Relaxed structures from a DFT study of a single Ru adatom at an A step (with a square microfacet), with W in every third site of its edge, of Ru(0001)

They can include metastable forms and reference structures, such as a clean host or a free molecule. Learned potentials proposed many of the starting structures, and made any amorphous part.

A clean slab (Ru107W, net moment 1 μB), relaxed in r2SCAN+rVV10 with the first 54 atoms held:
108
Lattice="8.0898 0 0 0 19.1606 0 0 0 24.5" pbc="T T F"
Ru 0 9.274 2
Ru 2.697 9.274 2
Ru 5.393 9.274 2
Ru 1.348 0.453 2.173
Ru 4.045 0.453 2.173
Ru 6.742 0.453 2.173
Ru 1.348 11.552 2.518
Ru 4.045 11.552 2.518
Ru 6.742 11.552 2.518
Ru 0 2.73 2.691
Ru 2.697 2.73 2.691
Ru 5.393 2.73 2.691
Ru 0 13.829 3.037
Ru 2.697 13.829 3.037
Ru 5.393 13.829 3.037
Ru 1.348 5.007 3.21
Ru 4.045 5.007 3.21
Ru 6.742 5.007 3.21
Ru 1.348 16.106 3.555
Ru 4.045 16.106 3.555
Ru 6.742 16.106 3.555
Ru 0 7.284 3.728
Ru 2.697 7.284 3.728
Ru 5.393 7.284 3.728
Ru 0 18.383 4.073
Ru 2.697 18.383 4.073
Ru 5.393 18.383 4.073
Ru 1.348 9.561 4.246
Ru 4.045 9.561 4.246
Ru 6.742 9.561 4.246
Ru 1.348 1.499 4.592
Ru 4.045 1.499 4.592
Ru 6.742 1.499 4.592
Ru 0 11.838 4.765
Ru 2.697 11.838 4.765
Ru 5.393 11.838 4.765
Ru 0 3.776 5.11
Ru 2.697 3.776 5.11
Ru 5.393 3.776 5.11
Ru 1.348 14.116 5.283
Ru 4.045 14.116 5.283
Ru 6.742 14.116 5.283
Ru 1.348 6.053 5.629
Ru 4.045 6.053 5.629
Ru 6.742 6.053 5.629
Ru 0 16.393 5.801
Ru 2.697 16.393 5.801
Ru 5.393 16.393 5.801
Ru 0 8.33 6.147
Ru 2.697 8.33 6.147
Ru 5.393 8.33 6.147
Ru 1.348 18.67 6.32
Ru 4.045 18.67 6.32
Ru 6.742 18.67 6.32
Ru 1.349 10.617 6.661
Ru 4.045 10.618 6.66
Ru 6.741 10.617 6.663
Ru -0.001 1.812 6.842
Ru 2.696 1.804 6.839
Ru 5.394 1.813 6.841
Ru 2.697 12.893 7.181
Ru 5.395 12.896 7.177
Ru 8.088 12.896 7.178
Ru 1.342 4.066 7.345
Ru 4.051 4.066 7.346
Ru 6.741 4.066 7.363
Ru 1.349 15.171 7.714
Ru 4.044 15.171 7.714
Ru 6.742 15.167 7.707
Ru 2.697 6.338 7.879
Ru 5.394 6.344 7.883
Ru 8.089 6.344 7.884
Ru 0 17.439 8.202
Ru 2.697 17.43 8.209
Ru 5.394 17.439 8.202
Ru 1.347 8.615 8.389
Ru 4.046 8.615 8.388
Ru 6.742 8.612 8.388
Ru 1.349 0.553 8.731
Ru 4.045 0.553 8.731
Ru 6.742 0.565 8.746
Ru 0.003 10.933 8.94
Ru 2.696 10.927 8.935
Ru 5.391 10.933 8.94
Ru 0.005 2.87 9.271
Ru 2.697 2.889 9.308
Ru 5.388 2.869 9.27
Ru 1.344 13.183 9.362
Ru 4.049 13.183 9.362
Ru 6.741 13.188 9.364
Ru 1.345 5.115 9.706
Ru 4.048 5.115 9.707
Ru 6.742 5.111 9.706
Ru 0.004 15.457 9.873
Ru 2.697 15.452 9.885
Ru 5.39 15.457 9.873
Ru 0 7.431 10.212
Ru 2.697 7.428 10.209
Ru 5.394 7.431 10.212
Ru 1.349 17.731 10.381
Ru 4.044 17.732 10.381
Ru 6.741 17.76 10.382
Ru 1.35 9.587 10.687
Ru 4.044 9.586 10.687
Ru 6.741 9.588 10.686
W 2.697 0.875 10.805
Ru 0.009 0.76 10.891
Ru 5.384 0.759 10.891

A clean slab (Ru107W), relaxed in PBEsol with the first 54 atoms held:
108
Lattice="8.0733 0 0 0 19.1215 0 0 0 24.45" pbc="T T F"
Ru 0 9.256 1.996
Ru 2.691 9.256 1.996
Ru 5.382 9.256 1.996
Ru 1.345 0.452 2.168
Ru 4.036 0.452 2.168
Ru 6.727 0.452 2.168
Ru 1.345 11.528 2.513
Ru 4.036 11.528 2.513
Ru 6.727 11.528 2.513
Ru 0 2.725 2.686
Ru 2.691 2.725 2.686
Ru 5.382 2.725 2.686
Ru 0 13.8 3.03
Ru 2.691 13.8 3.03
Ru 5.382 13.8 3.03
Ru 1.345 4.997 3.203
Ru 4.036 4.997 3.203
Ru 6.727 4.997 3.203
Ru 1.345 16.073 3.548
Ru 4.036 16.073 3.548
Ru 6.727 16.073 3.548
Ru 0 7.269 3.72
Ru 2.691 7.269 3.72
Ru 5.382 7.269 3.72
Ru 0 18.345 4.065
Ru 2.691 18.345 4.065
Ru 5.382 18.345 4.065
Ru 1.345 9.542 4.238
Ru 4.036 9.542 4.238
Ru 6.727 9.542 4.238
Ru 1.345 1.496 4.582
Ru 4.036 1.496 4.582
Ru 6.727 1.496 4.582
Ru 0 11.814 4.755
Ru 2.691 11.814 4.755
Ru 5.382 11.814 4.755
Ru 0 3.769 5.1
Ru 2.691 3.769 5.1
Ru 5.382 3.769 5.1
Ru 1.345 14.087 5.272
Ru 4.036 14.087 5.272
Ru 6.727 14.087 5.272
Ru 1.345 6.041 5.617
Ru 4.036 6.041 5.617
Ru 6.727 6.041 5.617
Ru 0 16.359 5.79
Ru 2.691 16.359 5.79
Ru 5.382 16.359 5.79
Ru 0 8.313 6.135
Ru 2.691 8.313 6.135
Ru 5.382 8.313 6.135
Ru 1.345 18.632 6.307
Ru 4.036 18.632 6.307
Ru 6.727 18.632 6.307
Ru 1.345 10.595 6.647
Ru 4.037 10.595 6.647
Ru 6.727 10.595 6.649
Ru 2.691 1.799 6.827
Ru 5.383 1.808 6.828
Ru 8.072 1.808 6.828
Ru 2.691 12.865 7.168
Ru 5.383 12.868 7.165
Ru 8.072 12.868 7.165
Ru 1.339 4.057 7.334
Ru 4.042 4.057 7.334
Ru 6.727 4.057 7.35
Ru 1.346 15.137 7.698
Ru 4.036 15.137 7.698
Ru 6.727 15.134 7.692
Ru 2.691 6.324 7.865
Ru 5.383 6.328 7.868
Ru 8.072 6.328 7.868
Ru 0 17.403 8.186
Ru 2.691 17.395 8.193
Ru 5.382 17.403 8.186
Ru 1.344 8.596 8.372
Ru 4.037 8.596 8.372
Ru 6.727 8.594 8.372
Ru 1.346 0.553 8.714
Ru 4.036 0.553 8.714
Ru 6.727 0.563 8.725
Ru 0.002 10.908 8.923
Ru 2.691 10.903 8.918
Ru 5.38 10.908 8.923
Ru 0.004 2.859 9.256
Ru 2.691 2.879 9.287
Ru 5.377 2.859 9.256
Ru 1.342 13.158 9.348
Ru 4.04 13.158 9.348
Ru 6.727 13.164 9.351
Ru 1.342 5.105 9.689
Ru 4.04 5.105 9.689
Ru 6.727 5.101 9.69
Ru 0.003 15.424 9.854
Ru 2.691 15.419 9.865
Ru 5.379 15.424 9.854
Ru -0.001 7.41 10.193
Ru 2.691 7.407 10.191
Ru 5.382 7.41 10.193
Ru 1.347 17.694 10.361
Ru 4.034 17.694 10.361
Ru 6.727 17.717 10.361
Ru 1.346 9.563 10.666
Ru 4.036 9.563 10.666
Ru 6.727 9.564 10.665
W 2.691 0.857 10.796
Ru 0.005 0.751 10.864
Ru 5.377 0.751 10.864

A clean slab (Ru107W), relaxed in RPBE with the first 54 atoms held:
108
Lattice="8.2032 0 0 0 19.4292 0 0 0 24.8435" pbc="T T F"
Ru 0 9.405 2.028
Ru 2.734 9.405 2.028
Ru 5.469 9.405 2.028
Ru 1.367 0.46 2.203
Ru 4.102 0.46 2.203
Ru 6.836 0.46 2.203
Ru 1.367 11.714 2.554
Ru 4.102 11.714 2.554
Ru 6.836 11.714 2.554
Ru 0 2.769 2.729
Ru 2.734 2.769 2.729
Ru 5.469 2.769 2.729
Ru 0 14.023 3.079
Ru 2.734 14.023 3.079
Ru 5.469 14.023 3.079
Ru 1.367 5.077 3.255
Ru 4.102 5.077 3.255
Ru 6.836 5.077 3.255
Ru 1.367 16.331 3.605
Ru 4.102 16.331 3.605
Ru 6.836 16.331 3.605
Ru 0 7.386 3.78
Ru 2.734 7.386 3.78
Ru 5.469 7.386 3.78
Ru 0 18.64 4.131
Ru 2.734 18.64 4.131
Ru 5.469 18.64 4.131
Ru 1.367 9.695 4.306
Ru 4.102 9.695 4.306
Ru 6.836 9.695 4.306
Ru 1.367 1.52 4.656
Ru 4.102 1.52 4.656
Ru 6.836 1.52 4.656
Ru 0 12.005 4.832
Ru 2.734 12.005 4.832
Ru 5.469 12.005 4.832
Ru 0 3.829 5.182
Ru 2.734 3.829 5.182
Ru 5.469 3.829 5.182
Ru 1.367 14.313 5.357
Ru 4.102 14.313 5.357
Ru 6.836 14.313 5.357
Ru 1.367 6.138 5.707
Ru 4.102 6.138 5.707
Ru 6.836 6.138 5.707
Ru 0 16.622 5.883
Ru 2.734 16.622 5.883
Ru 5.469 16.622 5.883
Ru 0 8.447 6.233
Ru 2.734 8.447 6.233
Ru 5.469 8.447 6.233
Ru 1.367 18.931 6.408
Ru 4.102 18.931 6.408
Ru 6.836 18.931 6.408
Ru 1.367 10.767 6.752
Ru 4.102 10.767 6.752
Ru 6.836 10.766 6.754
Ru 2.734 1.829 6.933
Ru 5.47 1.837 6.935
Ru 8.202 1.837 6.935
Ru 2.734 13.073 7.282
Ru 5.471 13.076 7.279
Ru 8.201 13.076 7.279
Ru 1.361 4.123 7.448
Ru 4.107 4.123 7.448
Ru 6.836 4.123 7.465
Ru 1.368 15.383 7.822
Ru 4.101 15.383 7.822
Ru 6.836 15.379 7.815
Ru 2.734 6.426 7.991
Ru 5.47 6.432 7.994
Ru 8.202 6.432 7.994
Ru -0.001 17.684 8.317
Ru 2.734 17.674 8.322
Ru 5.47 17.684 8.317
Ru 1.366 8.735 8.506
Ru 4.103 8.735 8.506
Ru 6.836 8.732 8.506
Ru 1.367 0.562 8.853
Ru 4.102 0.562 8.853
Ru 6.836 0.575 8.872
Ru 0.003 11.084 9.063
Ru 2.734 11.079 9.057
Ru 5.466 11.084 9.063
Ru 0.004 2.908 9.394
Ru 2.734 2.926 9.44
Ru 5.465 2.908 9.394
Ru 1.363 13.37 9.49
Ru 4.106 13.37 9.49
Ru 6.836 13.375 9.492
Ru 1.364 5.187 9.839
Ru 4.105 5.187 9.839
Ru 6.836 5.183 9.839
Ru 0.004 15.674 10.008
Ru 2.734 15.668 10.019
Ru 5.465 15.674 10.008
Ru 0 7.534 10.353
Ru 2.734 7.53 10.351
Ru 5.469 7.534 10.353
Ru 1.37 17.982 10.523
Ru 4.099 17.982 10.523
Ru 6.836 18.008 10.526
Ru 1.368 9.717 10.837
Ru 4.101 9.717 10.837
Ru 6.836 9.719 10.835
W 2.734 0.88 10.949
Ru 0.017 0.762 11.045
Ru 5.452 0.762 11.045
